Ba2SrPbS4 (P2/m, No. 10), on the lattice of Ba2SrCaS4 by RS-DDH -> theoretical band gap 3.07 eV
MnZnCd2In3 (C2/m, No. 12) by PBEsol+DMFT -> largest long-lived d-shell local moment in the paramagnetic state 3.457 μ_B, instantaneous d-shell moment (maximum over sites) 3.594 μ_B
LaPtPb2Si (I4mm, No. 107) by PBEsol -> density of states within about 0.2 eV of the Fermi energy 0.316 states/eV per atom
AlGeNO2 (Imma) by M05 -> theoretical band gap 1.91 eV
NiGe2P3 (Cm, No. 8) by LDA -> heat of formation -0.18 eV per atom
Nb6AgAu3 (Amm2, No. 38) by vdW-DF2 (remark: doubtful: it includes the strain energy of another functional's geometry) -> heat of formation 0.03 eV per atom
Sc4RhCo2Zn (R-3m, No. 166) by PBEsol -> heat of formation -0.50 eV per atom
HfZr2S4Se2 (P-3m1) by rev-vdW-DF2 -> V/N 23.1 Å3/atom
BaCaNi2Si2 (P4mm) by LDA (remark: doubtful: it includes the strain energy of another functional's geometry) -> heat of formation -0.54 eV per atom
ordered Ta0.5Nb0.5Au3Zn2 (P4/mmm, No. 123), at 5 GPa by PBEsol -> V/N 15.5 Å3/atom
ordered AlP0.625As0.375 (Pm, No. 6) by MACE-MPA-0 (machine-learned potential) -> min. optical phonon freq. at Γ (imag. as negative) 87.46 cm^-1
Ba2AgIn2O6 (C2/m) by r2SCAN -> density ρ 5.333 g/cm³, average nearest-neighbour interatomic distance 2.171 Å, lattice constant a 12.30 Å, cell length b 6.015 Å, lattice parameter c 6.196 Å, lattice parameter β (conventional cell) 105.9 °
ordered In0.25Sc0.75N (R3m, No. 160) by PET-OMAD-S (machine-learned potential) -> elastic modulus C44 38.84 GPa, Voigt-Reuss-Hill Poisson ratio ν_VRH 0.350, longitudinal sound speed in the polycrystalline material 6.790 km/s, isotropic aggregate VS 3.259 km/s, Debye temperature from elastic constants 447.5 K
half-Heusler TiNiPb by r2SCAN -> density ρ 9.626 g/cm³, average nearest-neighbour interatomic distance 2.600 Å, lattice constant a 6.005 Å, Ni-site bond length averaged over the 8 nearest neighbours 2.600 Å
MgInCoCl6 (P312, No. 149) by PBEsol -> heat of formation -1.10 eV per atom
ordered MgHfSb0.5As0.5 (Cmcm, No. 63), +1% biaxial strain in the (001) plane, other dimensions held by PBEsol -> density of states within about 0.4 eV of the Fermi energy 0.421 states/eV per atom, strain energy Es 2.718 meV atom⁻¹, average in-plane stress (tensile positive) 2.026 GPa
Sn2Pb3Si3 (Amm2, No. 38), +1.5% biaxial strain in the (001) plane by r2SCAN -> longest Pb–neighbour distance in the first coordination sphere 2.908 Å, perpendicular strain ε⊥ along the (001) normal -1.478 %
MgCuP (P4/nmm, No. 129) by r2SCAN -> orientationally averaged effective hole mass (harmonic average) 0.195 m_e, shear modulus (VRH average) 49.53 GPa, Young's modulus (Voigt–Reuss–Hill average) 127.5 GPa, elastic modulus C11 190.6 GPa, elastic modulus C12 25.38 GPa
TiRuIr2 (P4/mmm, No. 123) by RPA@PBEsol (remark: doubtful: it includes the strain energy of another functional's geometry) -> heat of formation -0.57 eV per atom
InBi (P4/mmm), at 1 GPa by HSE06 -> density of states within about 0.2 eV of the Fermi energy 0.489 states/eV per atom
ZrPt2S6 (C2/m, No. 12), -1% uniaxial strain along [010] by PET-OMAD-S+D3(BJ) (machine-learned potential) (remark: doubtful: it relaxed to a cell whose proportions differ from the given one's by over 8%) -> strain energy Es 0.806 meV atom⁻¹, uniaxial stress σ (positive in tension) -1.422 GPa
Pt5Pd3 (R-3m, No. 166) by LDA -> density of states within about 0.2 eV of the Fermi energy 1.918 states/eV per atom
Fe3Co4Pd (Pm, No. 6), +1.5% biaxial strain in the (001) plane, other dimensions held by PET-OMat-S (machine-learned potential) -> strain energy Es 6.125 meV atom⁻¹, average in-plane stress (tensile positive) 5.324 GPa
D019 Fe3Ga, +2% uniaxial strain along [0001] by PBEsol+DMFT -> largest long-lived d-shell local moment in the paramagnetic state 1.522 μ_B, instantaneous d-shell moment (maximum over sites) 2.212 μ_B, quasiparticle mass renormalisation 3.915